formula	space group	theory	result
BaAuSn2	Cmcm, #63	r²SCAN	mean atomic volume 29 A^3/atom
Ti3InBi5	P6/mmm	HSE06	theoretical band-gap energy 0.0 eV
Sr2Pd6GaSi	C2/m, #12	r²SCAN	D(EF) 0.31 per eV per atom
Rb2USCl5	I4mm, #107	r2SCAN+U	electron DOS effective mass 13 mₑ; effective density of states in the conduction band at room temperature 1.1e+21 cm⁻³; separation between the lowest conduction band and the next one of the same spin 0.00 eV; hole effective mass 4.3 mₑ; density-of-states mass md* for holes 6.0 mₑ; VB effective density of states at room temperature 3.7e+20 cm⁻³
C17H14BrMnN2O4S	P-1	r2SCAN+rVV10	4p-projected electron count per Br site in the occupied bands 5.5; DOS-weighted average of E − E_VBM over occupied Br 4p states -1.43 eV
Ru2Pt3	R-3m, #166	r²SCAN	bulk elastic modulus 289 GPa
La6SiSb2Se3	C2/m, #12	r2SCAN+rVV10	intraband plasma frequency 3.28 eV; square root of the mean-square Fermi velocity 6.08 ×10⁵ m/s; ρλ 28.6 ×10⁻¹⁶ Ω m²; minimum unscreened plasma frequency 3.19 eV; maximum Drude plasma frequency 3.33 eV; ρ0λ along the best axis 27.2 ×10⁻¹⁶ Ω m²
CeOI	P4/nmm, #129	r2SCAN+rVV10	saturation magnetic polarisation Js 0.15 T
LiBr3	R-3m	r2SCAN+rVV10	basal-plane hole effective mass 1.9 mₑ; effective hole mass along the crystallographic c axis 1.8 mₑ
Ca5Ge3O11	P-1, #2	GW (G₀W₀@r2SCAN)	theoretical direct band gap 6.22 eV; Z factor at the valence band edge 0.78; quasiparticle weight at the conduction band minimum 0.85; bandgap calculated with spin–orbit coupling (SOC) 6.22 eV; theoretical minimum vertical band gap in the presence of SOC 6.22 eV
CaGe	Cmcm	r²SCAN	intraband plasma frequency 2.41 eV; square root of the mean-square Fermi velocity 3.74 ×10⁵ m/s; ρλ 35.0 ×10⁻¹⁶ Ω m²; minimum unscreened plasma frequency 1.61 eV; maximum Drude plasma frequency 2.94 eV; ρ0λ along the best axis 27.9 ×10⁻¹⁶ Ω m²
RbK3O2	P-4m2, #115	r²SCAN	theoretical band-gap energy 2.0 eV
Ti2S	Pnma, #62	r²SCAN	D(EF) 0.66 per eV per atom
Ba2TiIrO6	Fm-3m, #225	r²SCAN	reflectance (λ = 450 nm) 34 %; reflectance (λ = 550 nm) 33 %; reflectance (λ = 633 nm) 24 %; reflectance (λ = 650 nm) 23 %
KMgSb	P4/nmm, #129	r2SCAN+rVV10	conduction-band effective mass parallel to the ab plane 0.23 mₑ; c-axis electron effective mass 1.5 mₑ
K2SeBr4	I4/mmm, #139	r2SCAN+rVV10 shifted to the HSE06 gap	threshold energy for direct absorption of 1 per micrometer 3.55 eV; theoretical absorption onset relative to the band gap 0.78 eV; threshold energy for direct absorption of 10 per micrometer 3.97 eV; α_dir(589 nm) 0.00 per μm; ideal PCE at 0.5 μm absorber thickness (direct transitions only) 2.6 %